Simulation summary

formula	method	remark	log₁₀ of the desorption rate coefficient in s⁻¹ at 200 °C	log₁₀ of the desorption rate coefficient in s⁻¹ at 300 °C	log₁₀ of the desorption rate coefficient in s⁻¹ at 400 °C
CH$_3$ adsorbate on Ru(10-11)	detailed balance with unit sticking on rev-vdW-DF2	this method missed its lab check on binding energies	-11.1	-6.3	-2.9
BHCl2 adsorbed on Mo(111)	detailed balance with unit sticking on optB88-vdW//rev-vdW-DF2	the same calculation in rev-vdW-DF2 missed its lab check on binding energies	-9.4	-4.9	-1.7
SiH3Br adsorbed on Si-terminated hexagonal MoSi2(10-11)	detailed balance with unit sticking on optB88-vdW//rev-vdW-DF2	the same calculation in rev-vdW-DF2 missed its lab check on binding energies	10.9	11.5	12.0